Computed values

Q: What does r2SCAN meta-GGA give for a complex of a substitutional W impurity at the In site and the O self-interstitial (W_{In}–Oᵢ) in InGaZnO₄ [#10] (Ga and Zn ordered in rows, charge +3, on the In site with 6 O at 2.17 to 2.23 Å and the O site with 1 Ga at 1.94 Å and 3 In at 2.21 to 2.23 Å, atom: W with 7 O at 1.88 to 2.24 Å, part of the defect)?
A: The net Bader charge on W in the ground state is 3.01 e.

Task: estimate the r2SCAN with HSE06 band edges result for Bi substituting for Al in corundum (Al₂O₃) (remark: spin-orbit coupling matters here, and is left out; the host's gap may be too narrow).
Answer: (+2/+1) defect level above the top of the valence band 2.38 eV, (+2/+1) defect level below the bottom of the conduction band 5.73 eV, (+1/0) defect level above the top of the valence band 2.88 eV, (+1/0) defect level below the bottom of the conduction band 5.23 eV, (0/−1) defect level above the top of the valence band 7.22 eV and (0/−1) defect level below the bottom of the conduction band 0.89 eV

Task: estimate the transition-state theory on optB88-vdW//r2SCAN+rVV10 result for tricarbonyl(2,3-dimethylbutadiene)ruthenium adsorbed on amorphous Si3N4 with 4.3 NH2 and 4.3 NH per nm² (1.16 nm² cell) (remark: not checked against measurements; one patch of a glass that a learned potential made; the slab has a lower form).
Answer: Arrhenius Ea for molecular desorption at 250 °C 0.81 eV, log10 of the molecular desorption rate constant in s⁻¹ at 150 °C 8.2, log10 of the molecular desorption rate constant in s⁻¹ at 250 °C 10.1, log10 of the molecular desorption rate constant in s⁻¹ at 350 °C 11.3 and log10 of the molecular desorption rate constant in s⁻¹ at 450 °C 12.2

Task: estimate the HSE06 on r2SCAN geometries result for an In atom (bonded to 5 O and 1 H; to 6 O without the defect; 2.06 Å from the defect) at an O vacancy holding one H (charge +1; as H on metal; the missing O was bonded to 3 In; nearest metals In at 1.8 Å, In at 2.2 Å, In at 2.3 Å, In at 3.2 Å and In at 3.6 Å) in amorphous 10:1:1 indium-gallium-zinc oxide (remark: such values missed their lab check, which had only other elements; a learned potential made the glass).
Answer: ¹¹⁵In nuclear quadrupole coupling constant (C_Q) -159 MHz